Within rVV10, In2SeS [Imm2] is found to have a formation energy of -0.54 eV per atom.
Mn$_{3}$Fe$_{5}$ [Pmm2] was studied in LDA (VWN), where its density of states within about 0.4 eV of the Fermi level equals 1.234 states/eV per atom and its largest spin moment on one atom equals 0.000 μB.
Within r2SCAN meta-GGA, a neutral P vacancy (site 4 of 4) in In6P4AsSb [C2] (36-atom cell, from the pure elements) is found to have a formation energy of 2.22 eV.
A neutral Se-on-S antisite (site 4 of 5) in CdZn5S5Se [Cm] (36-atom cell, from the pure elements) was studied in HSE06 hybrid DFT (remark: doubtful: it includes the strain energy of another functional's geometry), where its formation energy equals 0.20 eV.
Within DFT (PBEsol), the (100) facet of Mg$_{2}$YAu [Cmcm] (10.9 Å thick) is found to have a surface energy of 1.13 J/m².
Ba$_{3}$GeO [Pm$\bar{3}$m] was studied in MACE-MPA-0 (machine-learned potential), where its shear modulus (Hill average) equals 21.99 GPa, its Young's modulus (Hill average) equals 55.98 GPa, its elastic constant C11 equals 78.55 GPa, its elastic constant C12 equals 22.39 GPa, its elastic constant C44 equals 18.65 GPa and its Poisson's ratio (Hill average) equals 0.273.
Ir5AuZn6 [Immm] was studied in EV93, where its density of states within about 0.4 eV of the Fermi level equals 0.524 states/eV per atom.
Within r2SCAN+SOC, the (101) surface of W5Mo4 [I4/mmm] (11.9 Å film) (remark: doubtful: it includes the strain energy of another functional's geometry) is found to have a surface energy of 3.79 J/m².